V at the Cu(111)/β-Si3N4(0001) coincidence interface (one solute atom per 0.50 nm², matched at 9:1 surface cells, rotated by 0°, Si3N4 strained by -0.3% and -0.3%) was studied in PBEsol (remark: the same calculation in r2SCAN missed its lab check; an idealized interface, with no sites tried inside the Si3N4; the fracture surfaces are metastable; the conductor would break within itself first), where its change in ideal work of separation per segregant atom, Rice-Wang thermodynamic model, segregant on the Cu fracture surface (negative if embrittling) equals 0.76 eV.